Computed values

- Sr8Pt2Au in C2/m: DFT-r2SCAN DOS(E_F) (with SOC) 0.64 per eV per atom
- IrPdZnAl in No. 99: DFT-r2SCAN DOS(E_F) (with SOC) 0.20 per eV per atom
- FeBi₂ in No. 140: DFT-r2SCAN DOS(E_F) (with SOC) 0.56 per eV per atom
- YAg₆Sn₆ in No. 71: DFT-r2SCAN DOS(E_F) (with SOC) 0.30 per eV per atom
- SrTa2Ir2 in I4/mmm: DFT-r2SCAN DOS(E_F) (with SOC) 0.59 per eV per atom
- Li2UTi2Se6 in C2/m: DFT-r2SCAN DOS(E_F) (with SOC) 0.31 per eV per atom
- MnSnTe₂ in No. 166: r2SCAN+rVV10 DOS(E_F) (with SOC) 0.05 per eV per atom
- Hf₂AlGe₃ in No. 38: DFT-r2SCAN DOS(E_F) (with SOC) 0.22 per eV per atom
- MgAgSn in I4/mmm: DFT-r2SCAN DOS(E_F) (with SOC) 0.32 per eV per atom
- Mg₁₄CoSn in No. 187: DFT-r2SCAN DOS(E_F) (with SOC) 0.36 per eV per atom
- RbAmO₂ in No. 194: DFT-r2SCAN DOS(E_F) (with SOC) 0.39 per eV per atom
- Ca₂La₄Sb₃O₂ in No. 139: r2SCAN+rVV10 DOS(E_F) (with SOC) 0.25 per eV per atom
- ordered LaTe₀.₈S₀.₂ in No. 139: r2SCAN+rVV10 DOS(E_F) (with SOC) 0.59 per eV per atom
- ordered YHf₀.₅Zr₀.₅As₂ in No. 10: DFT-r2SCAN DOS(E_F) (with SOC) 0.41 per eV per atom
- Ca₃Au₂Pb₃ in No. 189: DFT-r2SCAN DOS(E_F) (with SOC) 0.43 per eV per atom
- La₂PtGa₇ in No. 99: DFT-r2SCAN DOS(E_F) (with SOC) 0.26 per eV per atom
- Y2TaNi9 in P4/mmm: DFT-r2SCAN DOS(E_F) (with SOC) 0.23 per eV per atom, cohesive energy per atom with spin-orbit coupling (SOC) 4.96 eV/atom
- Sb₂Se in No. 12: r2SCAN+rVV10 DOS(E_F) (with SOC) 0.32 per eV per atom
- IrPd2Ga2 in Cmmm: DFT-r2SCAN DOS(E_F) (with SOC) 0.16 per eV per atom
- Ag₅Au₆Al in No. 65: DFT-r2SCAN DOS(E_F) (with SOC) 0.29 per eV per atom
- ZrTa₂Fe₃ in No. 123: DFT-r2SCAN DOS(E_F) (with SOC) 0.49 per eV per atom, cohesive energy per atom with spin-orbit coupling (SOC) 5.80 eV/atom
- RbCoPaS₃ in No. 63: DFT-r2SCAN DOS(E_F) (with SOC) 0.24 per eV per atom
- Eu₃Rh₄Pb₁₃ in No. 223: DFT-r2SCAN DOS(E_F) (with SOC) 0.67 per eV per atom
- Fe₂Co₅Ir in No. 139: DFT-r2SCAN DOS(E_F) (with SOC) 0.64 per eV per atom, cohesive energy per atom with spin-orbit coupling (SOC) 4.93 eV/atom